First-principles data

According to r2SCAN+rVV10 shifted to the HSE06 gap, monoclinic Cl6 I1 Pu1 (C2/m) has a refractive index n (λ → ∞) of 2.23, an ε∞ of 4.97, a RI at 589 nm of 2.38, a long-wavelength refractive-index anisotropy of 0.184, a Δn at 589 nm of 0.755 and an absorption threshold for vertical transitions at α = 1 μm⁻¹ of 0.88 eV.
At the r2SCAN+rVV10 shifted to the HSE06 gap level, monoclinic S1 Se2 (P2₁) shows a refractive index n (λ → ∞) of 2.76, an ε∞ of 7.63, a RI at 589 nm of 3.15, a long-wavelength refractive-index anisotropy of 0.795, a Δn at 589 nm of 1.025 and an absorption threshold for vertical transitions at α = 1 μm⁻¹ of 2.26 eV.
According to r2SCAN shifted to the HSE06 gap, monoclinic F7 Pt1 Y1 (P2₁/c) has a refractive index n (λ → ∞) of 1.62, an ε∞ of 2.62, a RI at 589 nm of 1.64, a long-wavelength refractive-index anisotropy of 0.012, a Δn at 589 nm of 0.013 and an Abbe number of 48.
At the r2SCAN shifted to the HSE06 gap level, monoclinic Lu4 N2 S3 (C2/m) shows a refractive index n (λ → ∞) of 2.44, an ε∞ of 5.95, a RI at 589 nm of 2.56, a long-wavelength refractive-index anisotropy of 0.060, a Δn at 589 nm of 0.079 and an absorption threshold for vertical transitions at α = 1 μm⁻¹ of 3.36 eV.
According to r2SCAN+U shifted to the HSE06 gap, SrCaCoF7 (Pnma) has a refractive index n (λ → ∞) of 1.50, an ε∞ of 2.26, a RI at 589 nm of 1.52, a long-wavelength refractive-index anisotropy of 0.039, a Δn at 589 nm of 0.045 and an Abbe number of 43.
At the r2SCAN+rVV10 shifted to the HSE06 gap level, triclinic C₁₂H₁₈MoS₆ (P-1) shows a refractive index n (λ → ∞) of 2.25, an ε∞ of 5.08, a RI at 589 nm of 3.25, a long-wavelength refractive-index anisotropy of 0.189, a Δn at 589 nm of 1.573 and an absorption threshold for vertical transitions at α = 1 μm⁻¹ of 1.74 eV.
At the r2SCAN+rVV10 shifted to the HSE06 gap level, C9H11Br2NO5 (P-1) shows a refractive index n (λ → ∞) of 1.71, an ε∞ of 2.91, a RI at 589 nm of 1.73, a long-wavelength refractive-index anisotropy of 0.045, a Δn at 589 nm of 0.052 and an Abbe number of 42.
According to r2SCAN+rVV10 shifted to the HSE06 gap, trigonal Ni(BrO₄)₂·6H₂O (P-3) has a refractive index n (λ → ∞) of 1.64, an ε∞ of 2.69, a RI at 589 nm of 1.66, a long-wavelength refractive-index anisotropy of 0.002, a Δn at 589 nm of 0.003 and an Abbe number of 61.
According to r2SCAN+U shifted to the HSE06 gap, rhombohedral F12 Na1 Tl2 V3 (R-3m) has a refractive index n (λ → ∞) of 1.60, an ε∞ of 2.54, a RI at 589 nm of 1.62, a long-wavelength refractive-index anisotropy of 0.039, a Δn at 589 nm of 0.036 and an Abbe number of 36.
According to r2SCAN shifted to the HSE06 gap + SOC, orthorhombic Lu2 Pb1 Se4 (Pnma) has a refractive index n (λ → ∞) of 2.91, an ε∞ of 8.46, a RI at 589 nm of 3.29, a long-wavelength refractive-index anisotropy of 0.022, a Δn at 589 nm of 0.027 and an absorption threshold for vertical transitions at α = 1 μm⁻¹ of 2.45 eV.
At the r2SCAN+rVV10 shifted to the HSE06 gap level, monoclinic C₃H₄KN₃O₄ (C2/m) shows a refractive index n (λ → ∞) of 1.66, an ε∞ of 2.74, a RI at 589 nm of 1.68, a long-wavelength refractive-index anisotropy of 0.330, a Δn at 589 nm of 0.355 and an Abbe number of 41.
At the r2SCAN+rVV10 shifted to the HSE06 gap level, orthorhombic Eu1 K1 P1 Se4 (Pnma) shows a refractive index n (λ → ∞) of 2.35, an ε∞ of 5.51, a RI at 589 nm of 2.21, a long-wavelength refractive-index anisotropy of 0.176, a Δn at 589 nm of 0.168 and an absorption threshold for vertical transitions at α = 1 μm⁻¹ of 1.64 eV.
According to r2SCAN shifted to the HSE06 gap, NaCuH3 (P-1) has a refractive index n (λ → ∞) of 1.92, an ε∞ of 3.69, a RI at 589 nm of 2.09, a long-wavelength refractive-index anisotropy of 0.388, a Δn at 589 nm of 0.591 and an absorption threshold for vertical transitions at α = 1 μm⁻¹ of 2.81 eV.
According to r2SCAN+rVV10 shifted to the HSE06 gap, RbTlSrCl6 (P-31c) has a refractive index n (λ → ∞) of 1.70, an ε∞ of 2.89, a RI at 589 nm of 1.74, a long-wavelength refractive-index anisotropy of 0.014, a Δn at 589 nm of 0.015 and an Abbe number of 23.
According to r2SCAN+rVV10 shifted to the HSE06 gap, C10H15Cl (P-1) has a refractive index n (λ → ∞) of 1.66, an ε∞ of 2.77, a RI at 589 nm of 1.68, a long-wavelength refractive-index anisotropy of 0.062, a Δn at 589 nm of 0.066 and an Abbe number of 65.
According to r2SCAN+rVV10 shifted to the HSE06 gap, monoclinic Ba2 Po2 S2 Si1 (P2₁/m) has a refractive index n (λ → ∞) of 2.57, an ε∞ of 6.62, a RI at 589 nm of 2.88, a long-wavelength refractive-index anisotropy of 0.256, a Δn at 589 nm of 0.512 and an absorption threshold for vertical transitions at α = 1 μm⁻¹ of 2.33 eV.